{"formula": "tetragonal LuSiGeNbO8", "sg": "#119", "xc": "DFT (r2SCAN)", "CBM effective mass [m0]": 2.58}
{"formula": "orthorhombic SiO2 (silicon(IV) oxide)", "sg": "#56", "case": "biaxial ε_∥ = +2%, (100) plane", "xc": "non-SCC DFTB (tight binding)", "strain energy [meV atom⁻¹]": 6.672, "⟨σ_∥⟩ (tension positive) [GPa]": 4.118}